DFT results

compound, symmetry, functional, formation energy [eV per atom]
Ba2H3I, "P-3m1, No. 164", r²SCAN+rVV10, -1.1
VTcGa, P4/mmm, DFT (r2SCAN), -0.2
Mg2Cd2Te3Se, "Cm, No. 8", r²SCAN+rVV10, -0.8
MgHgSi2As4, I-4, r²SCAN+rVV10, -0.2
BiTiRuO6, "P312, No. 149", DFT (r2SCAN), -1.9
YPd4Al8, I4/mmm, DFT (r2SCAN), -0.8
ZrTaN3, "Ibca, No. 73", DFT (r2SCAN), -1.5
YMg4Pd15, "P4/mmm, No. 123", DFT (r2SCAN), -0.5